When a lone platinum adatom on Pt(110) is calculated with transition-state theory on r²SCAN+rVV10 with PBEsol's prefactor (remark: this method missed its lab check on barriers; the slab's magnetism may be an artefact; the prefactor is assumed, and may be tenfold off), the exchange frequency per pathway with a surface atom at 25 °C is 0.092 s⁻¹, the exchange frequency per pathway with a surface atom at 100 °C is 45 s⁻¹, the exchange frequency per pathway with a surface atom at 250 °C is 52000 s⁻¹ and the exchange frequency per pathway with a surface atom at 400 °C is 2.6e+06 s⁻¹.
We ran harmonic transition-state theory on RPBE//rev-vdW-DF2 on the loss of one H atom from adsorbed CH3C(CH)NH2 to the Rh(111) surface, leaving CH3C(C)NH2* and H* and found that its log10 of the rate constant of the forward reaction in s⁻¹ at 200 °C is 9.4, its log10 of the rate constant of the forward reaction in s⁻¹ at 300 °C is 10.0, its log10 of the rate constant of the forward reaction in s⁻¹ at 400 °C is 10.5 and its log10 of the reverse rate constant in s⁻¹ at 300 °C, per site at unit coverages is 8.0.
We ran ωB97M-V//r²SCAN+rVV10 on PCl3 adsorbed on bare anatase TiO2(101) (coverage 0.86 per nm², reacted: split into PCl2 (on O and Ti) and Cl (on Ti), 1 P-Cl bond opened) (remark: not checked against measurements; other products may be lower) and found that its energy of reactive adsorption from the gas phase, negative for exothermic adsorption is -1.91 eV.
When the reaction O-H* + MoO2Cl2 → O-MoO2Cl* + HCl at a full inhibitor layer of dichlorodimethylsilane (bound by SiMe2Cl2 + H* → SiC2H6Cl* + HCl; 2.8 per nm²) on amorphous SiO2 film surface with an areal OH density of 4.1/nm² (surface cell area 1.45 nm²) is calculated with optB88-vdW//r²SCAN+rVV10 (remark: not checked against measurements; one patch of a glass that a learned potential made; the slab has a lower form), the apparent activation energy relative to the separated reactants is 0.38 eV, the E_TS − E_IS, with the adsorbed state as initial state (IS) is 0.93 eV, the energy of the adsorbed products relative to the separated reactants is 0.17 eV and the overall energy change of reaction from isolated reactants to isolated products is 0.23 eV.
When thermal ALD of IrSi on Si-terminated IrSi(011) (axes b < a < c) from Ir(EtCp)(cod), then SiHCl3, then H2 (doses: 10 Pa for 2 s then 100 Pa for 10 s then 100 Pa for 10 s, with 5 s purges, cod: 1,5-cyclooctadiene) is calculated with a mean-field microkinetic model on RPBE//rev-vdW-DF2 (worse than guessing on published processes) (remark: this model missed its lab check; growth from the precursor alone may be false; the model has no sink for the precursor's carbon, so any that stays limits growth; some by-products' volatility is assumed; no growth of IrSi; that may be false, as this functional puts deposition too far uphill), the net Ir GPC at 100 °C is 0.00 atoms/nm², the net Si GPC at 100 °C is 0.00 atoms/nm², the net Ir GPC at 200 °C is 0.00 atoms/nm² and the net Si GPC at 200 °C is 0.00 atoms/nm².
We ran ωB97M-V/SMD//B3LYP-D4 on the aqueous cleavage of the Hf-O bond of Hf(OH)3-OAl(OH)2(H2O) (a cluster model of doped or mixed HfO2) by HF2⁻ (3 additional explicit water molecules, 1 M etchant, pathway in which the metal first binds the incoming group) (remark: this method missed its lab check; the metal has fewer neighbors than in many solids, so may react far more easily than its film; the metal may hold too few waters; ωB97M-V's barriers on metals are below measured ones; forms with a further bridge, which can be much lower, were left out) and found that its overall free-energy barrier ΔG‡ (25 °C, largest climb from the reactants or any earlier minimum) is 60.8 kJ mol⁻¹ and its log10(k_Eyring/s⁻¹) per bond at 25 °C with 1 mol/L etchant is 2.1.
We ran binary-encounter-Bethe (BEB) theory on Hartree-Fock orbitals with an ωB97M-V threshold on gaseous CoI(CO)2 (name: dicarbonyliodocobalt) (remark: not checked against measurements; its ionization threshold is unsure; Hartree-Fock's electronic state may differ from DFT's) and found that its electron-impact total ionization cross section (TICS) at 70 eV is 12.7 Å², its electron-impact total ionization cross section (TICS) at 100 eV is 12.5 Å², its electron-impact total ionization cross section (TICS) at 200 eV is 10.3 Å², its electron-impact total ionization cross section (TICS) at 500 eV is 6.39 Å² and its electron-impact total ionization cross section (TICS) at 1000 eV is 3.99 Å².
When the (101) surface of ZrAl3 in I4/mmm (outer planes as cut: Al/Al/Al/Al at depths of 0.0/0.5/1.0/1.5 Å, number 2 by rising energy of 2 such terminations, which differ deeper down, axes: 4.0 × 4.0 × 17.3 Å) is calculated with rev-vdW-DF2 (remark: not checked against measurements), the E_vac − E_F is 4.22 eV. Experiment gives ZrAl3 (phase not stated) a work function of 3.31 eV (1400 K, approximate).
We ran PW6B95-D3(BJ)//ωB97X-D3(BJ) on an intermediate of the gas-phase ligand exchange Pt(CH3)3Cp + AlH3 → PtH(CH3)3 + AlH2Cp (singlet spin state, old bonds retained alongside the new) (remark: not checked against measurements) and found that its H(298 K) − ΣH(free reactants, 298 K) is -126.2 kJ mol⁻¹.
When the etch step (*N)2(*NH)SiF + H2O(g) + H2O(g) → (*N)2SiF(OH)···*NH2 + H2O(g) (H2O adding across the Si-N back bond (to *NH), with a second H2O as the proton's relay) on (0001) surface of β-Si3N4 with 6.0 NH2 nm⁻² and 6.0 NH nm⁻² (1.50 nm² supercell) is calculated with r²SCAN+rVV10, the product-state length of the new Si-O bond is 1.73 Å and the product-state length of the new N-H bond is 1.02 Å.
When I atom transfer from adsorbed AlH2I to the Al-terminated θ-CuAl2(001) surface, leaving AlH2* is calculated with rev-vdW-DF2 (remark: this method missed its lab check), the activation energy from the adsorbed reactant is 0.12 eV and the TS energy vs. gas-phase reactant is -1.81 eV.
When an O vacancy (charge +1; the missing O was bonded to 2 In and 2 Zn; nearest metals In at 1.9 Å, In at 2.3 Å, Zn at 2.3 Å, Zn at 2.4 Å and Zn at 3.4 Å) in amorphous mixed oxide of indium, gallium and zinc in the atomic proportions 1:3:2 is calculated with DFT (r2SCAN) (remark: not checked against measurements; a learned potential made the glass; this form is never the stable one in HSE06), the RMS field spread σ_B of the whole In, Ga and H EPR hyperfine pattern about its center of gravity is 381.6 mT, the rms width of the whole ESR spectrum from In, Ga and H hyperfine coupling with the dominant nucleus omitted is 53.5 mT and the PR_spin (fraction of cell, ≈170 atoms) is 0.051.
We ran rev-vdW-DF2 on Ni(CH3N(CH2)CH2CH2N(CH3)CH3)Cl2* → NiCl2* + CH3N(CH2)CH2CH2N(CH3)CH3* on the Al/Ni-terminated NiAl(110) surface (remark: this method puts whole depositions too far uphill) and found that its reaction energy for separately adsorbed reactants and products is -0.17 eV.
We ran B2GP-PLYP-D3(BJ)//ωB97X-D3(BJ) on F atom elimination from AlF3 upon gas-phase electron capture to leave the AlF2⁻ anion (remark: not checked against measurements) and found that its thermodynamic threshold energy at 0 K is 4.70 eV.
We ran ωB97X-D3(BJ) on gaseous Mg(O2CH)2⁻ (doublet, anion of: bis(formato)magnesium) (remark: the ion is at best metastable) and found that its net Hirshfeld charge on the Mg atom is 0.07 e, its Hirshfeld charge on each formato ligand is -0.54 e, its integrated spin density on the Mg atom (Hirshfeld partitioning) is 0.85 and its Hirshfeld spin population on each formato ligand is 0.08.
When CO2 adsorbed on bare NiSi(010), in the setting Pnma, whose b is the shortest axis (coverage 0.89 per nm², intact) is calculated with rev-vdW-DF2 (remark: not checked against measurements; may include a relaxation of the slab itself; the thin slab distorts; the surface is metastable, as it has a lower form), the adsorption energy, defined as E(adsorbate/surface) − E(surface) − E(free adsorbate) is -1.07 eV.
We ran DFT (r2SCAN) on an O atom (bonded to 2 Al at 1.76 to 1.79 Å and 1 Ru at 2.12 Å; 2.2 Å into the amorphous Al2O3 from the electrode's outer plane) in a stack of metal-insulator-metal structure with Ru(0001) electrodes and an amorphous Al2O3 dielectric (remark: one small model of the interface; the stack has a lower, rebuilt form) and found that its ground-state Bader charge of O is -1.55 e and its screening charge (electrons gained) on the core-hole atom in bands within roughly 1 eV of E_F is -0.02.
When an isolated pair of neutral Al and La atoms (lowest electronic state found, relative to the separate atoms) is calculated with scalar-relativistic MP2 (remark: not checked against measurements), the V(r = 0.6 Å) is 782.7 eV, the V(r = 0.7 Å) is 472.0 eV, the V(r = 0.8 Å) is 295.3 eV, the V(r = 0.9 Å) is 195.9 eV, the V(r = 1 Å) is 136.8 eV and the V(r = 1.1 Å) is 97.90 eV.
We ran RPBE on atomic H adsorbed on bare θ-TaN(0001), ending in Ta (coverage 1.12 per nm²) (remark: the same calculation in r2SCAN+rVV10 missed its lab check; the surface is metastable, as it has a lower form) and found that its adsorption energy, defined as E(adsorbate/surface) − E(surface) − E(free adsorbate) is -3.48 eV and its adsorption energy E_ads, with ½ E(H2) as the adsorbate reference is -1.19 eV.
We ran ωB97M-V//r²SCAN+rVV10 on ZnEt2 adsorbed on bare GaN(10-10) (coverage 0.55 × 10¹⁴ cm⁻², molecular state) (remark: not checked against measurements; at best metastable, as a reacted form is lower in r2SCAN+rVV10) and found that its adsorption energy, defined as E(adsorbate/surface) − E(surface) − E(free adsorbate) is -1.62 eV.
When the gas-phase protolysis BCl3 + CH3CH(CH3)OH → BCl2OCH(CH3)2 + HCl is calculated with PW6B95-D3(BJ)//ωB97X-D3(BJ), the enthalpy change of the reaction at 298 K is -70.2 kJ mol⁻¹.
We ran r²SCAN+rVV10 on Hf in place of Zr at the 180° domain wall on (100) in polar orthorhombic (Pca21) ZrO2 (with the tetragonal pattern reversed and the polar layers in register, charge 0, defect at (0, 0, 0) of the non-polar parent's cell, one defect per 51 Å² of wall) and found that its shortest bond distance around Hf at the energetically preferred domain-wall site is 2.04 Å, its q_Bader(Hf) at the most stable domain-wall site is 2.73 e, its shortest Hf bond length in the preferred domain is 2.03 Å and its Bader partial charge of the hafnium atom in its preferred domain is 2.73 e.
We ran ωB97M-V//ωB97X-D3(BJ) on gas-phase silyl group transfer between GeCl4 and SiHCl3 producing GeCl3SiCl3 and HCl and found that its Eckart tunneling correction factor for the highest transition state at 100 °C is 2.9, its Eckart tunneling correction factor for the highest transition state at 200 °C is 1.8, its Eckart tunneling correction factor for the highest transition state at 300 °C is 1.5 and its Eckart tunneling correction factor for the highest transition state at 400 °C is 1.3.
When a Si atom (bonded to 4 O at 1.61 to 1.63 Å; 4.9 Å from the defect's centre; 5.0 Å into the amorphous SiO2 from the interface) at a Si dangling bond (backed by three O) (charge 0; spin moment 1 μB; 4.3 Å into the amorphous SiO2 from the interface) in a stack of SiO2-on-silicon system with (110) substrate orientation is calculated with hybrid DFT (HSE06) (remark: one small model of the interface), the ground-state IAO charge of Si is 1.84 e.